DFT results

| compound | space group | system | theory | remark | shortest N–O bond length, q = +5 [angstrom] | shortest N–O bond length, q = +4 [angstrom] | shortest N–O bond length, q = +3 [angstrom] | shortest N–O bond length, q = 0 [angstrom] |
|---|---|---|---|---|---|---|---|---|
| zirconium(IV) silicate (ZrSiO4) | I4_1/amd, #141 | N interstitial (N_i) | r2SCAN | this charge state isn't settled | 1.21 | 1.22 | 1.26 | 1.37 |